| Crystal | Symmetry | Functional | Energy width ΔE of the hyperbolic window [eV] | Mean imaginary dielectric constant ε₂ due to interband transitions at wavelengths of 800 to 2500 nm |
|---|---|---|---|---|
| GaY8Te4Se3 | R-3m, #166 | r2SCAN+rVV10 | 0.26 | 15 |
| GaNi3Mg2 | P6_3/mmc, #194 | r²SCAN | 0.00 | 42 |
| Zn6AuHf2 | P-3m1, #164 | r²SCAN | 0.00 | 45 |
| Zr2RhSi | Pmc21 | r²SCAN | 0.00 | 43 |
| CrB-type VB | - | r²SCAN | 0.00 | 41 |
| SrMg | C2/m | r²SCAN | 0.00 | 32 |
| AlInLa2 | Imm2, #44 | r²SCAN | 0.00 | 36 |
| Ca4Pd3Au | Pmm2 | r²SCAN | 0.00 | 23 |
| Ca3Pd7Ag2 | R-3m | r²SCAN | 0.00 | 36 |
| Ti5Zn3 | P4/mmm | r²SCAN | 0.00 | 29 |
| Y3AgGa3 | C2/m | r²SCAN | 0.00 | 36 |
| CaAgAu2Al2 | P-3m1 | r²SCAN | 0.00 | 33 |
| Ti6FeZn | I4/mmm | r²SCAN | 0.00 | 46 |
| Pt3Ge | Cmcm, #63 | r²SCAN | 0.00 | 52 |
| Sn2RhZr6 | P-62m, #189 | r²SCAN | 0.00 | 29 |
| Pd4YGe2 | P4_2/mnm, #136 | r²SCAN | 0.00 | 44 |